Simulation summary

crystal, symmetry, system, experiment, method, bulk modulus [GPa]
hexagonal LaPtCu4, "P-6m2, hexagonal", -, -, PET-OMAD-S (machine-learned potential), 117
MnNi5, P-6m2, -, -, PET-OMat-S (machine-learned potential), 194
monoclinic KAgCdSe2, "P2/c, monoclinic", -, -, PET-MAD-S 1.6+D3(BJ) (machine-learned potential), 21
orthorhombic ordered Mg0.25Cd0.25Zn0.5Se, "Pmm2, orthorhombic", -, -, DFT-PBEsol, 57
tetragonal ordered NaMgSb0.5P0.5, "P4mm, tetragonal", 1 + 1 superlattice, -, DFT-PBEsol, 34
trigonal YTlPbI6, "P312, trigonal", -, -, PET-OMat-S (machine-learned potential), 10
zinc-blende gallium(III) antimonide, -, -, bulk modulus = 56.5 GPa, DFT-PBEsol, 52
tetragonal YCo2NiB, "P4/mmm, tetragonal", -, -, DFT-PBEsol, 180